Calculated properties

PaC (Fm-3m) by r2SCAN → ρ 12.27 g/cm³, E_hull (compound itself excluded from the hull) -52 meV per atom, E_coh per atom 7.57 eV/atom, electronic density of states at the Fermi level N(EF) 0.77 per eV per atom
TaAlB4 (P6/mmm) by PBEsol → surface energy for the energetically favored orientation and termination 1.48 J/m^2
Y2SbS (Pnma) by PBEsol → heat of formation -1.7 eV/atom
Ta3Fe3AlSi5 (Immm) by r2SCAN → magnetic moment 0.0 μB/atom